According to DFT (r2SCAN), La3PdO6 in R-3 has a √⟨u²⟩ per Cartesian component for La at 0 K of 0.032 Å, a √⟨u²⟩ per Cartesian component for Pd at 0 K of 0.032 Å and a √⟨u²⟩ per Cartesian component for O at 0 K of 0.059 Å.
According to r²SCAN+U, Mg30NiFeO32 in P4/mmm, No. 123 has a √⟨u²⟩ per Cartesian component for Mg at 0 K of 0.047 Å, a √⟨u²⟩ per Cartesian component for Ni at 0 K of 0.037 Å, a √⟨u²⟩ per Cartesian component for Fe at 0 K of 0.038 Å and a √⟨u²⟩ per Cartesian component for O at 0 K of 0.051 Å.
At the DFT (r2SCAN) level, NaPrO2 in I41/amd, No. 141 shows a √⟨u²⟩ per Cartesian component for Na at 0 K of 0.072 Å, a √⟨u²⟩ per Cartesian component for Pr at 0 K of 0.032 Å and a √⟨u²⟩ per Cartesian component for O at 0 K of 0.060 Å.
According to DFT (r2SCAN), NaAg3O2 in Ibam, No. 72 has a √⟨u²⟩ per Cartesian component for Na at 0 K of 0.062 Å, a √⟨u²⟩ per Cartesian component for Ag at 0 K of 0.047 Å and a √⟨u²⟩ per Cartesian component for O at 0 K of 0.060 Å.